First-principles data

We ran VASP (RPBE) on the +1.5%-strained Rh/Ru(0001) surface at 100 Pa and 140 °C and found that its lowest exchange energy with the second layer is 0.40 eV, its barrier of O + H is 1.26 eV, its barrier of OH + H is 0.92 eV and its log10 of the cleaning time in seconds is 2.41. When the platinum (111) facet at a temperature of 250 °C, a pressure of 100 Pa and a strain of +2% is calculated with VASP (RPBE), the lowest exchange energy with the second layer is 0.00 eV, the barrier of O + H is 1.30 eV and the log10 of the cleaning time in seconds is -0.21. We ran RPBE on the osmium (0001) facet at a temperature of 25 °C, a pressure of 1 Pa and a strain of +1% and found that its lowest exchange energy with the second layer is 0.00 eV, its barrier of O + H is 1.68 eV and its barrier of OH + H is 0.83 eV. When Ir3Pd on the Ru(0001) substrate at a temperature of 25 °C and a pressure of 1 Pa is calculated with our DFT code (PBE), the lowest exchange energy with the second layer is 0.16 eV, the barrier of O + H is 1.18 eV, the barrier of OH + H is 0.49 eV and the log10 of the cleaning time in seconds is 5.75.